Simulation summary

Task: estimate the r²SCAN result for Rb2Si4O9 (space group P63/m).
Answer: formation energy -2.9 eV/atom
In the lab, Rb2Si4O9 (phase not stated) shows a formation enthalpy of -980.8 kcal/mol (single crystal, 298 K).

Q: What does r²SCAN give for Ba4Al6O12(O2) (space group R3m)?
A: The bulk modulus is 78 GPa.

Task: estimate the r²SCAN result for WMo2C3 (space group P-6m2).
Answer: density 10.99 g/cm³, energy above competing phases 2 meV/atom, cohesive energy 7.18 eV/atom and states at Fermi level 0.18 per eV per atom

Q: What does r2SCAN+U+rVV10 give for CuGeSiO5 (space group P2_1/c)?
A: The density is 4.08 g/cm³ and the energy above competing phases is 74 meV/atom.

Q: What does revTPSS give for Y3PdCu (space group R3)?
A: The volume is 24 Å³/atom.

Task: estimate the r²SCAN result for Nd2Rh2Al (space group Cmce) (remark: 4f moments left out).
Answer: magnetic moment 0.0 μB/atom

Q: What does r²SCAN give for Au2Ti8N9 (space group P-3m1)?
A: The formation energy is -1.6 eV/atom.

Task: estimate the r2SCAN+rVV10 result for Cs2Pr6MgBr20 (space group Fm-3m) (remark: 4f levels left out).
Answer: theoretical band gap 1.1 eV

Task: estimate the r²SCAN result for V13O16 (space group I-43m).
Answer: volume 10 Å³/atom

Task: estimate the r²SCAN result for LiHgZn3InS6 (space group C2).
Answer: binding energy of a hydrogen-like donor 32.7 meV, orbital radius of a hydrogen-like donor 22.5 Å and static permittivity that screens a point charge 9.8

Q: What does r²SCAN give for interstitial H in ScCo2P2 (space group I4/mmm)?
A: The binding energy of one added H atom is -1.06 eV, the volume that one added H atom takes up is 2.8 Å³ and the change of the cell's net moment with one H atom added is 0.06 μB.

Task: estimate the r2SCAN+U+rVV10 result for copper metavanadate (space group P-1).
Answer: lead of parallel spins over the best other order -6.8 meV per magnetic atom

Q: What does r2SCAN+rVV10 give for alpha′-P4Se3 (space group Pnma)?
A: The volume is 27 Å³/atom.

Q: What does r2SCAN+rVV10 give for Ag5Hf2F13 (space group C2/m)?
A: The shear modulus is 15 GPa and the Young's modulus is 41 GPa.

Task: estimate the r²SCAN result for Zn5OS4 (space group I-4).
Answer: density 4.41 g/cm³, energy above competing phases 59 meV/atom and cohesive energy 3.26 eV/atom

Q: What does r2SCAN+rVV10 give for the (0001) surface of NiPd3Te4Se4 (space group P3m1) (no spin)?
A: The surface energy is 0.4 J/m2.

Task: estimate the r²SCAN result for LaDyGe (space group I4/mmm) (remark: 4f moments left out).
Answer: largest atomic moment 0.24 μB, magnetisation 0.11 T, size of the spin polarisation at Fermi level 33 % and lead of parallel spins over the best other order 13 meV per magnetic atom

Task: estimate the HSE result for Ca3Cu4WO8 (space group C2/m).
Answer: volume 15 Å³/atom

Q: What does r²SCAN give for La4Ir11 (space group P-3m1)?
A: The theoretical band gap is 0.0 eV.

Q: What does r²SCAN give for Li2Zn5TiS8 (space group P-4)?
A: The density is 3.35 g/cm³ and the cohesive energy is 3.54 eV/atom.

Q: What does GGA-PBEsol give for Ta3VP4 (space group Pmm2)?
A: The magnetic moment is 0.0 μB/atom.

Q: What does r2SCAN+rVV10 give for NaScSnN2 (space group P6_3mc)?
A: The theoretical band gap is 1.3 eV.

Q: What does r2SCAN+rVV10 give for Pt2SnO6 (space group P-31m)?
A: The shear modulus is 53 GPa and the Young's modulus is 133 GPa.

Task: estimate the r²SCAN result for the (001) surface of TaNi4Bi (space group P4/nmm) (remark: on (001), O nearest to Bi, H to Bi and Ni).
Answer: barrier to splitting gaseous H2O in r2SCAN 2.12 eV, barrier to splitting adsorbed H2O in r2SCAN 2.26 eV and transition-state energy for splitting H2O in r2SCAN 2.12 eV